Computed values

## CSSeY₄ (Imma, orthorhombic)
DFT (PBEsol) results
ΔHf: -1.30 eV/atom

## NiPdTaTe₃ (P2₁/m, monoclinic)
HSE06+D3(BJ) results
remark: doubtful: it includes the strain energy of another functional's geometry
ΔHf: -0.46 eV/atom

## SrAu3Sn2 (C2/m)
r2SCAN meta-GGA results
ΔHf: -0.48 eV/atom

## Al₅CoCu₄ (C2/m, monoclinic)
DFT-LDA results
remark: doubtful: it includes the strain energy of another functional's geometry
ΔHf: -0.29 eV/atom

## Sn3Ge4C (P3m1)
r2SCAN meta-GGA results
ΔHf: 0.37 eV/atom

## Li₂TiF₆ (lithium hexafluorotitanate) (P3̄1m, trigonal)
SevenNet-0 (machine-learned potential) results
ΔHf: -3.21 eV/atom

## AuGaZr (F4̄3m, cubic)
PET-OMat-S (machine-learned potential) results
ΔHf: -0.57 eV/atom

## ordered LaAl₀.₇₅In₀.₂₅O (I4mm, tetragonal)
r2SCAN meta-GGA results
ΔHf: -2.14 eV/atom

## tau-Al₃B₆Co₂₀
DFT (PBEsol) results
ΔHf: -0.33 eV/atom

## Ag₂BaGeS₄ (I222, orthorhombic)
HSE06 hybrid DFT results
ΔHf: -0.91 eV/atom

## MgTaRu2 (Fm-3m)
DFT-LDA results
remark: doubtful: it includes the strain energy of another functional's geometry
ΔHf: -0.29 eV/atom

## LaPd₂Sc (P4/mmm, tetragonal)
MACE-MPA-0 (machine-learned potential) results
ΔHf: -0.81 eV/atom

## AgAl₄Mg₂Pd₃ (P1, triclinic)
DFT (PBEsol) results
ΔHf: -0.51 eV/atom

## Sr2Ba3CdPb2Te8 (C2/m)
DFT-LDA results
remark: doubtful: it includes the strain energy of another functional's geometry
ΔHf: -1.20 eV/atom

## AgCaLaSe₃ (P2₁/m, monoclinic)
r2SCAN meta-GGA results
ΔHf: -1.72 eV/atom

## CuSiY (P6̄m2, hexagonal)
r2SCAN meta-GGA results
ΔHf: -0.72 eV/atom